DFT results

gaseous OsI4, name: osmium tetraiodide by binary-encounter-Bethe (BEB) theory on Hartree-Fock orbitals with an ωB97M-V threshold (remark: not checked against measurements; Hartree-Fock's electronic state may differ from DFT's) → σ_ion (total, electron impact, 10 eV) 0.838 Å², σ_ion (total, electron impact, 12 eV) 2.89 Å², σ_ion (total, electron impact, 15 eV) 7.33 Å², σ_ion (total, electron impact, 20 eV) 13.8 Å², σ_ion (total, electron impact, 30 eV) 20.9 Å², σ_ion (total, electron impact, 50 eV) 25.1 Å²
Ru (0001), bare, inhibitor layer of 1,3-dimethylimidazol-2-ylidene (bound by IMe → C5H7N2* + ½ H2), slab cell with a surface area of 1.57 nm² by rev-vdW-DF2//r²SCAN+rVV10 (remark: r2SCAN+rVV10 missed its lab check on layers' densities and losses) → differential adsorption reaction energy per molecule, 0 → 0.6 molecules/nm² (negative = exothermic) -2.42 eV, differential adsorption reaction energy per molecule, 0.6 → 1.3 molecules/nm² (negative = exothermic) -2.28 eV, differential adsorption reaction energy per molecule, 1.3 → 1.9 molecules/nm² (negative = exothermic) -2.06 eV, differential adsorption reaction energy per molecule, 1.9 → 2.5 molecules/nm² (negative = exothermic) -2.06 eV, differential adsorption reaction energy per molecule, 2.5 → 3.2 molecules/nm² (negative = exothermic) -1.75 eV, differential adsorption reaction energy per molecule, 3.2 → 3.8 molecules/nm² (negative = exothermic) -0.62 eV
low-density amorphous structure of InGaZnO4 at 5.53 grams per cubic centimetre, O atom (bonded to 2 In and 1 Ga; 3.77 Å from the defect) at an O vacancy (charge 0; the missing O was bonded to 2 In and 1 Ga; nearest metals Ga at 1.8 Å, In at 1.8 Å, In at 2.7 Å, Ga at 2.9 Å and Zn at 3.3 Å) by r2SCAN (remark: not checked against measurements; a learned potential made the glass; with the core hole its sign may differ) → initial-state contribution to the O 1s binding energy shift from the average over O atoms in the defect-free film 0.08 eV, O 1s binding energy shift in the initial-state approximation, relative to the same atom without the defect 0.14 eV
the reaction RhCp(CO)2* + O* → Rh(cyclo[CCHCHCHCH])(CO)2* + OH* on Rh(111) by rev-vdW-DF2 (remark: this method missed its lab check) → activation energy relative to the separately adsorbed reactants 1.08 eV
non-crystalline In-Ga oxide of metal composition In:Ga = 1:1, nearest metal to an H on metal at an O vacancy holding two H (charge +2) by r²SCAN ΔSCF (remark: not checked against measurements; a learned potential made the glass; without the cell's charged background, about 0.2 eV higher per unit of positive charge; some sites aren't minima in HSE06) → avg. ΔBE(Ga 2p) (4 Ga sites, vs. mean Ga BE of the defect-free film) 0.33 eV, Ga 2p BE shift vs. the defect-free film's Ga mean (lowest of 4 Ga sites) 0.14 eV, Ga 2p BE shift vs. the defect-free film's Ga mean (highest of 4 sites occupied by Ga) 0.78 eV
the gas-phase dissociative ionization e⁻ + GeMe2F2 → GeMeF2 + CH3⁺ + 2 e⁻ by r²SCAN-D4//ωB97X-D3(BJ) (remark: not checked against measurements) → thermochemical threshold at 0 K 13.37 eV
gas-phase reaction C6H6 → cyclo[CCCHCHCHCH] + H2 by optB88-vdW//PBE0-D3(BJ) (remark: not checked against measurements) → ΔH_298K of reaction 362.8 kJ mol⁻¹
gas-phase dissociative ionization e⁻ + TiCpBr3 → TiCpBr2 + Br⁺ + 2 e⁻ by PBE0-D3(BJ)//ωB97X-D3(BJ) (remark: not checked against measurements) → thermochemical threshold at 0 K 14.67 eV